DFT results

When the reaction MoCl5 → MoCl4* + Cl* at a full inhibitor layer of 1,3-diisopropylimidazol-2-ylidene (bound by IiPr → C9H15N2* + ½ H2; 1.3 per nm²) on clean (110) surface of tungsten (A = 1.48 nm² per cell) is calculated with r2SCAN+rVV10 (remark: an unconfirmed saddle; the inhibitors move aside, over an unknown barrier), the atoms-in-molecules (AIM) charge of the reacting W atom at the transition state is 0.25 e, the atoms-in-molecules (AIM) charge of the reacting Mo atom at the transition state is 0.94 e and the atoms-in-molecules (AIM) charge of the reacting Cl atom at the transition state is -0.63 e.